compound	space group	system	theory	remark	result
3C-SiC	-	point defect Ge(Si), charge-neutral	PBEsol	-	distance from Ge to C (the 4 nearest C) 1.96 Å; stretching force constant between Ge and C (the 4 nearest C) 10.5 eV/Å²
amorphous SiO2 with 4.1 OH per nm²	-	C atom (in a molecule with no bond to the surface; bonded to H, 2 C and Hf; one of 8 alike) of intact adsorbed Hf(MeCp)2Me(OMe), coverage 0.69 per nm²	PBEsol ΔSCF on r2SCAN+rVV10 geometries	its lab check passed, but had no case like this; one small patch, and a learned potential made the glass; the surface is metastable, as it has a lower form	core-level C 1s binding energy (from the vacuum level of the adsorbate-free surface, calibrated to one measured line) 290.07 eV
F_O in a-Ga₂O₃	-	on a threefold O site with Ga neighbors at 1.86, 1.86 and 1.89 Å in the pristine host, Fermi energy at the conduction band edge, with respect to ½F₂ and ½O₂	HISS	a learned potential made the glass; not checked against measurements; one site in one model; may include the glass's own relaxation	formation energy (charge +1) 1.25 eV; formation energy (charge -1) 0.48 eV
low-density a-InGaZnO₄ (ρ = 5.24 g/cm³)	-	In atom (neighbours O at 2.07, 2.09, 2.20, 2.22 and 2.32 Å; nearest metal Zn at 2.82 Å; 5.71 Å from the defect) at an O vacancy holding one H (charge 0; as H on metal; the missing O was bonded to 1 In, 1 Ga and 1 Zn; nearest metals Zn at 2.1 Å, Ga at 2.2 Å, In at 2.3 Å, Zn at 2.8 Å and In at 3.0 Å)	LAK on r2SCAN geometries	a learned potential made the glass; this form is never the stable one in HSE06	net s spin on the atom (in its PAW sphere) 0.002 electrons; net p spin on the atom (in its PAW sphere) 0.000 electrons; net d spin on the atom (in its PAW sphere) 0.000 electrons
gas-phase reaction Ga(tBu)3 + H2O → Ga(tBu)2(OH) + isobutane	-	-	PBE0-D3(BJ)	not checked against measurements	reaction enthalpy at 298 K -104.8 kJ/mol; reaction entropy at 298 K and 1 bar 46 J/(mol K)
monoclinic CuAl	C2/m	point defect Mg(Cu), the 4i Cu position whose shortest interatomic distance is 2.38 Å, to Al, lattice parameter β = 125°	r2SCAN + defect scattering theory	not checked against measurements	residual resistivity in the dilute limit (averaged over directions) 2.25 μΩ cm per at.%; residual resistivity in the dilute limit (along a) 2.46 μΩ cm per at.%; residual resistivity in the dilute limit (along b) 2.14 μΩ cm per at.%; residual resistivity in the dilute limit (along c) 2.03 μΩ cm per at.%
electron-induced loss of a singly charged iodine cation from gas-phase GaI₂ leaving neutral GaI and 2 free electrons	-	-	r2SCAN-D4//ωB97X-D3(BJ)	not checked against measurements	thermochemical threshold energy at 0 K 11.66 eV
β-Si₃N₄	-	Hᵢ–B(Si), net magnetization 0 μB (q = 0), 1 μB (q = -1), metastable geometry for q = -1	DD-r2SCAN	it has rearranged away from the named sites; one charge is never the lowest (negative U); such values missed their lab check	relaxation energy (charge 0, from the geometry of charge -1) 1.63 eV; relaxation energy (charge -1, from the geometry of charge 0) 1.23 eV
Zn substituting for Hf near the a-HfO₂/a-InGaZn₄O₇ interface	-	1.0 Å deep in the a-HfO₂ layer measured from interface 1, bonded to 5 O	HSE06	one site in one model; the glass itself may hold the carrier; this method missed its lab check; includes rebonding	mass-weighted displacement ΔQ between the charge states (0/-2) 12.0 amu^½ Å
CH₃C(O)O(ads) → CH₂C(O)O(ads) + H(ads) on Ir(111) at an O precoverage of 9.7 nm⁻²	-	surface cell area 1.03 nm²	harmonic transition-state theory on r2SCAN+rVV10//rev-vdW-DF2	the same calculation in rev-vdW-DF2 missed its lab check on clean surfaces' barriers; the layer rearranges into a higher form than its reference, and a lower one may exist; the barrier may be too high, as the path starts above the reactants' lowest state; the search may have missed a lower arrangement of the layer	log10 of the forward rate constant in s⁻¹ (200 °C) -8.6; log10 of the forward rate constant in s⁻¹ (300 °C) -5.1; log10 of the forward rate constant in s⁻¹ (400 °C) -2.6; log10 of the backward rate constant in s⁻¹ (300 °C, per site at unit coverages) 5.1
gas-phase reaction TeMePh → TeMe + Ph	-	-	r2SCAN-D4//PBE0-D3(BJ)	not checked against measurements; spin-orbit coupling is treated only roughly	bond dissociation enthalpy at 298 K 243.8 kJ/mol
aqueous cleavage of the Sb-O bond of Sb(OH)2-OSb(OH)2 (a cluster model of the native oxide of a III-V compound of Sb) by H3PO4	-	associative attack at 1 molar etchant, with 3 more water molecules included explicitly	ωB97M-V/SMD//B3LYP-D4	this method missed its lab check; the change with temperature is unreliable	Gibbs energy barrier at 80 °C (largest rise from the reactants or any minimum reached first) 37.7 kJ/mol; log10 of the Eyring rate per bond in s⁻¹ (80 °C, 1 mol/L of etchant) 7.3; Gibbs energy barrier at 160 °C (largest rise from the reactants or any minimum reached first) 56.7 kJ/mol; log10 of the Eyring rate per bond in s⁻¹ (160 °C, 1 mol/L of etchant) 6.1
a single In adatom on bare GaN(10-10)	-	unreacted with the surface	HSE06+D3(BJ)//r2SCAN+rVV10	the same calculation in r2SCAN+rVV10 missed its lab check; the program warned about an electronic state	binding energy against the free atom (positive if bound) 2.30 eV
aqueous reaction Si(NH₂)₃-NHSiH₃ + F⁻ + NH₄⁺ (Si–N cleavage, silicon nitride cluster model)	-	microsolvated by 3 additional H2O, c(preassociated etchant) = 1 mol/L, associative path	LC-ωPBE-D3(BJ)/SMD//B3LYP-D4	this method missed its lab check; probably overstates the barrier, as another protonated group would leave first; ωB97M-V's Si-N barriers are far below those from measured etch rates	Gibbs energy barrier at 25 °C (largest rise from the reactants or any minimum reached first, even off the path) 58.7 kJ/mol; log10 of the Eyring rate per bond in s⁻¹ (25 °C, 1 mol/L of preassociated etchant) 2.5
H adsorbed on clean Al(100), coverage 6.3 nm⁻²	-	removal of one surface atom as AlH3(g), 1.27 nm² surface cell	rev-vdW-DF2//r2SCAN+rVV10	not checked against measurements; an upper bound	removal energy (at the easiest site found, with any ligands taken from the surface) 1.63 eV
SnO2 (P42/mnm) with W on 4.17% of the Sn sites (1.1×10²¹ cm⁻³)	-	periodic array of neutral dopants, at the undoped r2SCAN lattice, no spin-orbit coupling	LAK on r2SCAN geometries	not checked against measurements; dopant states pin the Fermi level, so the carrier count is an estimate	mean energy of the lowest majority-spin W d level in the conduction band (above the valence band edge) 3.19 eV; bottom of the lowest majority-spin W d level in the conduction band (above the valence band edge) 3.14 eV; top of the lowest majority-spin W d level in the conduction band (above the valence band edge) 3.23 eV; filling of the lowest majority-spin W d level in the conduction band 29 %; share on W of the lowest majority-spin W d level in the conduction band 69 %
wurtzite AlN with 8.33% Mg and 8.33% Ti on the cation sublattice	-	(0001) film, 0% biaxial strain, one Al₄₀Mg₄Ti₄N₄₈ SQS	LDA	not checked against measurements	lattice constant a 3.131 Å; lattice constant c 4.941 Å
free-standing (111) slab of monoclinic (P21/c) ZrO₂ with 6 cation layers	-	clean surface	r2SCAN+rVV10	not checked against measurements	mean cation Bader charge in cation layer 1 (counted from the surface, mean of both faces) 2.63 e; mean cation Bader charge in cation layer 2 (counted from the surface, mean of both faces) 2.67 e; mean cation Bader charge in cation layer 3 (counted from the surface, mean of both faces) 2.67 e
bare Mo(110)	-	one impact of a neutral 25 eV Ar atom, incident along the normal, aimed at a point 0.1 Å from the middle of the widest gap between the top atoms, on a line that passes 1.56 Å from Mo at the top and 1.72 Å from Mo at the top, slab at 0 K	r2SCAN molecular dynamics	one trajectory, not a mean	greatest depth of the Ar (below the host's highest atom, negative above it) 0.10 Å; closest approach of the projectile to any Mo atom 1.79 Å; greatest recoil energy of any of the slab's Mo atoms 5.41 eV
tetragonal (P42/nmc) Hf0.5Zr0.5O2 with La on 3.12% of the cation sites and Ta on 3.12% of the cation sites	-	stress-free, one quasi-random Hf15Zr15LaTaO64 cell	r2SCAN	not checked against measurements; the tetragonal cell is distorted, and is tetragonal only on average	mean optical permittivity 4.83
Ge–H cleavage of Ge(GeH₃)₂(OH)-H by OH⁻ (germanium cluster model, aqueous)	-	associative attack at 1 molar etchant, with 3 more water molecules included explicitly	LC-ωPBE-D3(BJ)/SMD//B3LYP-D4	this method missed its lab check	Gibbs energy of the reactant complex relative to the separated reactants (25 °C) 16.4 kJ/mol; Gibbs energy of the first transition state relative to the separated reactants (Ge-O forms and H transfer, 25 °C) 41.5 kJ/mol; Gibbs energy of the first intermediate relative to the separated reactants (adduct, 25 °C) 33.0 kJ/mol; Gibbs energy of the second intermediate relative to the separated reactants (with the bond broken and a new group on the center, 25 °C) 97.4 kJ/mol; Gibbs energy of the third transition state relative to the separated reactants (H transfer, 25 °C) 98.2 kJ/mol; Gibbs energy of the product complex relative to the separated reactants (25 °C) -5.3 kJ/mol
non-crystalline HfO₂ with 6.7 surface OH groups per square nanometer	-	reaction O-H* + HfCp(NMe2)3 → O-Hf(C5H5)(NMe2)2* + HNMe2 (HfCp(NMe2)3 = (cyclopentadienyl)tris(dimethylamido)hafnium) at a full inhibitor layer of bis(dimethylamino)dimethylsilane (bound by SiMe2(NMe2)2 + H* → SiC4H12N* + C2H7N; 1.7 per nm²), 1.19 nm² periodic slab, gas held at 10 Pa	transition-state theory on HSE06-D3(BJ)//r2SCAN+rVV10	not checked against measurements; one patch of a glass that a learned potential made; with estimated vibrations	Arrhenius activation energy of the reaction from the adsorbed state (250 °C) 1.92 eV; log10 of the rate constant of the reaction from the adsorbed state in s⁻¹ (250 °C) -10.4; log10 of the reaction probability per collision (250 °C) -22.0
wurtzite GaN with 25% Be and 25% Si on the cation sublattice	-	σ = 0, monodomain, single SQS configuration, Ga₂₄Be₁₂Si₁₂N₄₈	r2SCAN	the same calculation in r2SCAN+rVV10 missed its lab check	piezoelectric constant d33 1.4 pm/V; piezoelectric constant d31 -0.6 pm/V; piezoelectric constant d15 -1.0 pm/V; piezoelectric constant d33,f of a clamped film (along c) 1.09 pm/V
combined attack of HF(aq) and H₃O⁺(aq) that cleaves the Si–N bond in silicon nitride modeled as the cluster Si(NH₂)₂F-NHSiH₃	-	microsolvated by 3 additional H2O, c(preassociated etchant) = 1 mol/L, associative path	ωB97M-V/C-PCM//B3LYP-D4	this method missed its lab check	Gibbs energy of the reactant complex relative to the separated reactants (25 °C) -13.8 kJ/mol; Gibbs energy of the first transition state relative to the separated reactants (Si-F forms and 3 H transfers, 25 °C) -11.6 kJ/mol; Gibbs energy of the first intermediate relative to the separated reactants (adduct, 25 °C) -106.2 kJ/mol; Gibbs energy of the second transition state relative to the separated reactants (Si-O forms, 25 °C) -90.3 kJ/mol; Gibbs energy of the second intermediate relative to the separated reactants (adduct, 25 °C) -123.9 kJ/mol; Gibbs energy of the third intermediate relative to the separated reactants (adduct, 25 °C) -95.0 kJ/mol
N atom at the [11̄00]-axis symmetric tilt grain boundary on the (112̄3) plane of hcp Ru	-	solute concentration at the boundary of 1 atom/0.83 nm²	RPBE	the same calculation in r2SCAN missed its lab check	segregation energy from an interstitial site in bulk Ru (negative if bound) (most stable site) -1.42 eV
neutral H atom interacting with a neutral C atom in vacuum	-	most stable electronic state found within the spin-unrestricted approach	scalar-relativistic MP2	unlike r2SCAN's	net number of unpaired spins (0.25 Å apart) 1; net number of unpaired spins (0.3 Å apart) 1; net number of unpaired spins (0.35 Å apart) 1; net number of unpaired spins (0.4 Å apart) 1; net number of unpaired spins (0.45 Å apart) 1; net number of unpaired spins (0.5 Å apart) 1
BN	F-43m	interstitial B, charge +2, spin 1/2, about C3v symmetry, nucleus: B with 3 N at 1.48 Å and 3 B at 1.72 Å, part of the defect and with the most spin	PBEsol on HSE06 geometries	this charge is never the stable one	isotropic ¹¹B hyperfine coupling a 38.3 MHz; axial ¹¹B hyperfine coupling b (A∥ = a + 2b) 47.7 MHz; quadrupole coupling eQVzz/h of ¹¹B -1.65 MHz; net spin on the atom (in its Voronoi cell) 0.469 electrons
lone rhodium adatom at an A step on Rh(111) whose edge has indium in every second site	-	-	transition-state theory on r2SCAN+rVV10 with PBEsol's prefactor	this method missed its lab check on barriers; the program warned about an electronic state; the slab's magnetism may be an artefact; the added element's arrangement is assumed; the prefactor is assumed, and may be tenfold off; only a scale, as the barrier is under 3 kT	rate per path of descending the step by exchange (400 °C) 1.7e+11 s⁻¹
gaseous tungsten hexachloride (WCl6)	-	Cl atom (bonded to W; one of 6 alike), in the isolated-molecule limit	r2SCAN on r2SCAN+rVV10 geometries	-	Bader charge of Cl (ground state) -0.42 e; Bader charge of Cl (with the core hole, counting its charge) 0.11 e
Ga_Sn substitutional impurity in free-standing monolayer SnS with a puckered honeycomb lattice	-	-	HSE06	-	most stable charge with Fermi level in mid gap 1 e; highest stable charge 1 e; lowest stable charge -1 e
rhombohedral La₃Pt₄	R3̄	after r2SCAN structural relaxation	HSE06	-	mean Fermi velocity 4.33 ×10⁵ m/s
barium-doped ZrO₂, monoclinic P21/c polymorph, 3.12% cation-site substitution, 1.56% of O sites vacant as compensation	-	+2% biaxial strain relative to the polar phase's (001) plane, lowest-energy orientation for this phase, one Zr₃₁BaO₆₃ SQS cell	HSE06 on r2SCAN+rVV10 geometries	not checked against measurements	energy relative to the polar Pca21 film -76.6 meV per formula unit